Simulation summary

rutile TiO2 [#136], Al_Ti-V_O associate, charge +2, spin 1/2, about C1 symmetry, nucleus: O with 3 Ti at 1.89 to 2.01 Å, 2.8 Å from the atom with the most spin, mean of 2 alike
functional: hybrid DFT (HSE06)
¹⁷O isotropic hyperfine coupling constant: -4.17 MHz
¹⁷O dipolar hyperfine coupling T (A∥ = a_iso + 2T): -3.30 MHz
CQ(¹⁷O): 1.79 MHz
asymmetry parameter η: 0.81
local spin population from Voronoi analysis: 0.017 electrons
s-orbital spin population in the atom's PAW sphere: 0.001 electrons